Simulation summary

Within DFT-PBEsol, tetragonal Ag₄In₃ (I4/mmm) (at 5 gigapascals) (remark: doubtful) is found to have a density of states within about 0.2 eV of the Fermi level of 0.261 states/eV per atom.

Within DFT (LDA), triclinic C₅₁H₃₃Cl₃O₄S₄ (P1) is found to have a hole mass (harmonic mean over directions) of 4.327 m_e.

Within DFT-PBEsol, ε-FeSi (P213) (-4.5% biaxial strain in the (110) plane, other dimensions held) is found to have a reflectance at 589 nm of 46.29 %, a refractive index at 589 nm of 3.702, an extinction coefficient at 589 nm of 2.337, a refractive index at 193 nm of 3.025 and an extinction coefficient at 193 nm of 2.267.

monoclinic C₂N₂O₆S₂ (C2/c) (at 6 gigapascals) was studied in r²SCAN+D3(BJ) (remark: doubtful), where its hole mass (harmonic mean over directions) equals 4.551 m_e.

tetragonal Ru₈Si (I4/mmm) (uniaxial strain ∥ [110]: -2.4%) was studied in DFT-r2SCAN, where its lattice constant a equals 7.960 Å, its lattice constant c equals 3.801 Å, its density equals 11.55 g/cm³, its mean distance to the nearest neighbour equals 2.607 Å, its shortest distance from Ru to its first shell of neighbours equals 2.591 Å and its longest distance from Ru to its first shell of neighbours equals 2.739 Å.

monoclinic ZrS₃ (P2₁/m) was studied in r²SCAN+D3(BJ), where its computed band gap equals 1.45 eV. Measurements on it find an optical gap of 2.2 eV (ZrSe3 type, optical absorption).

Within DFT-r2SCAN, tetragonal VRuCoIn (P4mm) is found to have a bulk modulus of 179 GPa.

Within MACE-MPA-0 (machine-learned potential), orthorhombic Ca₂Ru₂Zn (Immm) is found to have a volume of 21.3 Å³ per atom.